Simulation summary

1. Al8SbAs7 in F-43m, Fe on Al's site, an ordered alloy, on the 16e site with 3 As + 1 Sb neighbours at a mean 2.49 Å: DD-RSH-CAM Fe–As nearest-neighbour bond length for charge 0 2.48 Å, magnitude of the Fe displacement from its lattice site for defect charge 0 0.11 Å, Fe–As nearest-neighbour bond length for charge -1 2.51 Å, magnitude of the Fe displacement from its lattice site for defect charge -1 0.11 Å